Simulation summary

crystal  symmetry  system  method  remark  result
gas-phase DEA channel SnH2(OH)2 + e⁻ → SnH2(OH)⁻ + OH  -  -  B2GP-PLYP-D3(BJ)//ωB97X-D3(BJ)  not checked against measurements  reaction threshold energy from thermochemistry at 0 K 1.90 eV
CH3(ad) on Ir(111) precovered with the same species at an areal density of 7.8 nm⁻²  -  1.03 nm² surface supercell  rev-vdW-DF2  this method missed its lab check on clean surfaces  ΔE_ads (negative for stable adsorption) -1.18 eV; adsorption energy penalty vs. the clean surface (positive = weaker binding) 1.04 eV
free-standing (001) slab of monoclinic (P21/c) Hf0.5Zr0.5O2 with 6 cation layers  -  layered Hf/Zr ordering, 2 adsorbed H2O per face, 27 Å² surface cell  r²SCAN+rVV10  not checked against measurements; sensitive to the arrangement of H  magnitude of the vacuum-level step across the film 0.25 eV; shift in bulk-based ionization potential from the bare-slab value (averaged over both surfaces) -1.35 eV
the reaction Al(C2H5)* + H* → Al* + C2H6* on Al-terminated γ-TiAl(110)  -  -  rev-vdW-DF2  -  stretched Al-C bond length in the TS geometry (bond breaking) 2.21 Å; d(C–H) at the transition state for the incipient bond 1.50 Å; abs(ν_imag) at the TS, rigid slab 1340 cm-1; Bader charge on the adsorbate in the transition state (net) -0.52 e; zero-point energy contribution to the forward activation barrier -0.05 eV
isolated neutral N–Co atom pair  -  zero of energy at infinitely separated atoms, lowest electronic state obtained  scalar-relativistic PBE0  not checked against measurements  pair interaction energy at an interatomic distance of 0.4 Å 763.8 eV; pair interaction energy at an interatomic distance of 0.45 Å 547.0 eV; pair interaction energy at an interatomic distance of 0.5 Å 386.4 eV; pair interaction energy at an interatomic distance of 0.6 Å 193.8 eV; pair interaction energy at an interatomic distance of 0.7 Å 101.0 eV; pair interaction energy at an interatomic distance of 0.8 Å 54.58 eV
the Σ17 (223)[1-10] symmetric tilt grain boundary in rock-salt TiN  -  -  PBEsol  not checked against measurements  separation work 4.08 J/m^2
cubic AlN (110) slab model (rock salt, Fm-3m, 7 cation layers, no substrate)  -  clean slab  HSE06 on r²SCAN+rVV10 geometries  this method missed its lab check; the k-mesh can miss a band edge  bulk-referenced ionization potential (average of the two surfaces) 5.95 eV
gas-phase ion-pair formation e⁻ + Hf(tBu)Cl3 → Hf(tBu)Cl2⁺ (rearranged) + Cl⁻ + e⁻  -  -  B2GP-PLYP-D3(BJ)//ωB97X-D3(BJ)  not checked against measurements  reaction threshold energy from thermochemistry at 0 K 8.41 eV
Ir(CH2CHCH2)(CO)3* → Ir(CH2CHCH2)(CO)2* + CO* over the Si-terminated (011) facet of IrSi (b < a < c)  -  -  rev-vdW-DF2  this method missed its lab check  activation barrier relative to the adsorbed reactant 0.22 eV; apparent activation barrier, referenced to the gas-phase reactant -2.72 eV
cation-substituted wurtzite AlN with 25 Mg and 25 Hf atoms per 100 cation sites and all dopants in every other cation layer perpendicular to the c axis  -  relaxed lattice, Al24Mg12Hf12N48 simulation cell  r2SCAN  not checked against measurements  unit-cell parameter a 3.297 Å; c-axis lattice parameter 5.157 Å
non-crystalline Ga-Zn oxide of metal composition Ga:Zn = 1:1  -  O atom (bonded to 1 Ga and 2 Zn; to 2 Ga and 2 Zn without the defect; 2.00 Å from the defect) at interstitial H (charge +1; as a hydroxyl; nearest metals Zn at 2.4 Å, Zn at 2.4 Å, Zn at 2.5 Å, Ga at 2.6 Å and Ga at 2.7 Å)  HSE06 on r²SCAN geometries  such values missed their lab check; a learned potential made the glass; includes a lasting rearrangement of the glass; the sign means little, as η is near 1  ¹⁷O NMR quadrupolar coupling parameter C_Q -3.02 MHz
Me2NH on bare Ru(0001)  -  undissociated, 0.99 molecules/nm²  r²SCAN+rVV10  -  net Bader charge of the adsorbate 0.10 e; work function change upon adsorption -1.09 eV
β-Si3N4(0001) with surface densities of 6.0 nm⁻² for NH2 and 6.0 nm⁻² for NH  -  recoil ejection of NH from the surface, 1.50 nm² cell, 0 K, one simulation of a 11.26 eV kick along the outward normal to the whole NH unit, which is anchored by 2 N-Si bonds and whose N sits 2.35 Å below the top atom  r²SCAN molecular dynamics  -  outward z-displacement of NH at time 4.62 fs 0.54 Å; outward z-displacement of NH at time 10.01 fs 1.06 Å; outward z-displacement of NH at time 16.68 fs 1.55 Å; outward z-displacement of NH at time 25.04 fs 2.02 Å; outward z-displacement of NH at time 35.51 fs 2.51 Å; outward z-displacement of NH at time 50.56 fs 3.04 Å
hydroxylated wurtzite ZnO(0001) (5.6 bridging OH/nm²) with 3.7 OH/nm² exchanged for Cl  -  reaction OH(surface) + HCl(g) → Cl(surface) + H2O(g), surface unit cell of 1.08 nm²  r²SCAN+rVV10  not checked against measurements; the polar slab has an unscreened field  mean ΔE_rxn from zero up to this coverage -1.06 eV; mean reaction energy between 1.9 nm⁻² and this coverage -0.97 eV
tetragonal CaNi2Ge2 (calcium nickel germanide)  I4/mmm, no. 139  (101) surface orientation, in-plane transport direction orthogonal to [010], no grain boundaries, purely diffuse surface scattering  r²SCAN + a Boltzmann size-effect model  not checked against measurements; its bulk resistivity comes from a calculation that missed its lab check  film resistivity ρ at t = 5 nm, T = 295 K 28.0 μΩ cm; film resistivity ρ at t = 10 nm, T = 295 K 22.2 μΩ cm; film resistivity ρ at t = 20 nm, T = 295 K 19.3 μΩ cm
HfO2:Zr (75 cat%) in the monoclinic P21/c phase  -  unstressed, disorder represented by a single Zr24Hf8O64 quasirandom cell  HSE06  not checked against measurements  one third of the trace of the optical dielectric tensor 4.45
Hf0.5Zr0.5O2:Ti (6.25 cat%) in the monoclinic P21/c phase  -  unstressed, disorder represented by a single Hf15Zr15Ti2O64 quasirandom cell  LDA  -  tr(ε^S)/3 (static, relative) 19.5; lowest principal static dielectric constant at constant strain 15.6; second-largest principal static permittivity at constant strain 20.4; largest principal static dielectric constant at fixed strain 22.6
monoclinic HfO2  -  C interstitial (C_i), total magnetic moment 1 μB for q = +3 and 0 μB for q = +2, metastable configuration at q = +3  HISS  one charge is never the lowest (negative U); such values missed their lab check  Eem^vert (e⁻ capture, initial q = +3) 3.47 eV
gas-phase reaction NiCp2 + H2O → NiCp(OH) + CpH  -  -  PBE0-D3(BJ)  -  modulus of the imaginary harmonic frequency of the transition structure 887 cm-1; TS O-H bond distance (cleaving bond) 1.366 Å; TS Ni-C bond distance (cleaving bond) 3.162 Å; r‡(C···H), forming 1.277 Å; r‡(Ni···O), forming 1.890 Å
rearranged bare β-Ga2O3(010) after HCl adsorption to a coverage of 7.3 nm⁻²  -  removal of one surface atom as H2O(g), surface unit cell of 1.37 nm²  rev-vdW-DF2//r²SCAN+rVV10  not checked against measurements; a rebuilt layer, which a real surface needn't reach; an upper bound  lowest removal energy found among the sites, with any ligands supplied by the surface 1.01 eV
gaseous nHexNH2  -  name: hexylamine  binary-encounter-Bethe (BEB) theory on Hartree-Fock orbitals with an ωB97M-V threshold  not checked against measurements  ionization rate constant Kiz for Maxwellian electrons at Te = 2 eV 3e-16 m³/s; ionization rate constant Kiz for Maxwellian electrons at Te = 3 eV 2.7e-15 m³/s; ionization rate constant Kiz for Maxwellian electrons at Te = 5 eV 2e-14 m³/s; ionization rate constant Kiz for Maxwellian electrons at Te = 10 eV 1.2e-13 m³/s
pristine Cu2O(111)  -  ordered monolayer of the phosphonic acid C11H25O4P (R-PO(OH)2 → RPO3H* + H*, R = 11-hydroxyundecyl, H* on a surface anion), packing density 3.23 molecules/nm², 1 per supercell  r²SCAN+rVV10 on rev-vdW-DF2 geometries  this kind of calculation missed its lab check; such changes were mostly too negative; a non-stoichiometric surface may be more stable; includes a rearrangement of the surface  change in work function after coating, taken as the vacuum-level step with band bending neglected -0.85 eV
dissociation of adsorbed CH2CO into adsorbed CHCO and H on Rh(111)  -  -  rev-vdW-DF2  -  stretched C-H bond length in the TS geometry (bond breaking) 1.54 Å; abs(ν_imag) at the TS, rigid slab 798 cm-1; Bader charge on the adsorbate in the transition state (net) -0.27 e; zero-point energy contribution to the forward activation barrier -0.14 eV
the aqueous oxidation of the Ge-H bond of Ge(GeH3)2(SiH3)-H (a cluster model of SiGe) by H2O2  -  3 further explicit waters, etchant at 1 mol/L, one-step oxidation  ωB97M-V/C-PCM//B3LYP-D4  this method missed its lab check; the change with temperature is unreliable; B3LYP-D4 and ωB97M-V disagree, so the saddle may be misplaced; probably too high, as this functional overestimates saddles with a long O-O bond; ωB97M-V's barriers for Ge and SiGe are far above those from measured etch rates  log10(k_Eyring/s⁻¹) per bond at 80 °C with 1 mol/L etchant -13.5